## In-Ga-O in the amorphous phase (In:Ga at. ratio 2:1), metal atom (of those within 4 Å) whose 1s level changes most at an O vacancy (charge +2)
r2SCAN ΔSCF results
remark: not checked against measurements; a learned potential made the glass; some sites aren't minima in HSE06; some sites include a lasting rearrangement of the glass
1σ width of the Ga 2p core-level shift (CLS) distribution for the 4 sites where that species is Ga: 0.35 eV